Computed values

formula; space group; case; method; remark; highest phonon wavenumber at q = 0 (without LO–TO splitting) [cm-1]
Cd3 Mg3 S4 Se2; #156; -; PET-OMAD-S (machine-learned potential); without LO-TO splitting; 361
Ni2 Pt1 Si4 Ti1; #6; -; PET-OMat-S (machine-learned potential); without LO-TO splitting; 396
Ag3 F1 O4 S1; #215; -; SevenNet-0 (machine-learned potential); without LO-TO splitting; 965
Bi1 Zr1; #198; -; GGA-PBEsol; without LO-TO splitting; 186
Ti7FeN2; Fm-3m; -; HSE; "not the ground state; doubtful; without LO-TO splitting"; 629
Ca6 In2 O1; #225; -; SevenNet-0 (machine-learned potential); without LO-TO splitting; 266
Co1 In3 Sb3; #42; -; PET-OMat-S (machine-learned potential); without LO-TO splitting; 150
C9H11NO3; #1; at 1 GPa; PET-MAD-S 1.6+D3(BJ) (machine-learned potential); without LO-TO splitting; 3374
Co2Mo2Si3Ge; P4mm; -; PET-OMat-S (machine-learned potential); without LO-TO splitting; 330
Nb3 W5; #229; -; HSE; without LO-TO splitting; 266
AlB2-type NbB2; P6/mmm; -; r²SCAN; without LO-TO splitting; 797
RbKAg2Te2; P-3m1; -; PET-MAD-S 1.6 (machine-learned potential); without LO-TO splitting; 135